Computed values

Task: estimate the DFT (LDA) result for SnS (tin monosulfide) (P6_3/mmc, no. 194) (remark: doubtful: it includes the strain energy of another functional's geometry).
Answer: relative energy vs. the Imm2 polymorph 48.20 meV/atom

Task: estimate the BLYP result for YAgAl (P-6m2, no. 187) (remark: doubtful: it includes the strain energy of another functional's geometry).
Answer: relative energy vs. the Imm2 polymorph 14.12 meV/atom